Task: estimate the HSE06 hybrid DFT result for substitutional Bi on the S site (Bi(S)) (site 2 of 2) in La2S3 (lanthanum sesquisulfide) (space group C2/m) (with 5.56% bismuth).
Answer: calculated widest gap in the density of states around EF 0.842 eV, calculated HOMO-LUMO gap 0.842 eV, net spin magnetic moment per cell 1 μB and maximum atom-resolved spin moment 0.521 μB
In experiments on undoped La2S3 (phase not stated), the band gap is 2.77 eV.